Computed values

crystal & space group & case & functional & electron affinity [eV] \\
\hline
(110) orthorhombic In2AlAs3 surface & C222_1, no. 20 & 11.3 Å film & rMS-RPBEl & 3.57 \\
(11-20) rhombohedral ZnIn4P4S surface & R3m, no. 160 & 8.2 Å film & PBEsol+U & 4.04 \\